Calculated properties

Q: What does r²SCAN give for an O atom (bonded to 1 In, 1 Ga and 2 Zn; 3.38 Å from the defect) at an O vacancy (charge 0; the missing O was bonded to 2 Ga and 1 Zn; nearest metals In at 2.1 Å, Zn at 2.1 Å, Ga at 2.2 Å, Ga at 2.9 Å and In at 3.2 Å) in amorphous InGaZnO4 (remark: not checked against measurements; a learned potential made the glass; with the core hole its sign may differ)?
A: The initial-state O 1s binding-energy shift (relative to its element's mean in the defect-free film) is 0.60 eV and the initial-state O 1s binding-energy shift (relative to the same atom without the defect) is 0.01 eV.